With DFT-r2SCAN, we obtain for interstitial O near the interface of amorphous Al2O3 on amorphous InGaZn4O7 (4.3 Å into the amorphous InGaZn4O7 from interface 1, bonded to 1 Ga + 1 In + 2 Zn at charge 0, bonded to 2 Al + 1 In + 1 Zn at charge -2) (remark: one site in one model; the glass itself may hold the carrier; includes a wider rearrangement of the stack; the defect moves or rebonds away from this site; not converged with the cell's size; its depth differs with its charge; the same calculation in HSE06 missed its lab check) a 0/-2 trap level above the valence band edge of amorphous InGaZn4O7 of 0.67 eV. Calculations on zinc on the hafnium site near the interface of a-HfO2 on a-InGaZn4O7 (a-HfO2 side, 1.0 Å from interface 2, site with 7 O nearest neighbors) with TASK (remark: one site in one model; a metastable level in HSE06; not converged with the cell's size; the same calculation in HSE06 missed its lab check) yield a -1/-2 trap level above the valence band edge of amorphous InGaZn4O7 of 0.51 eV.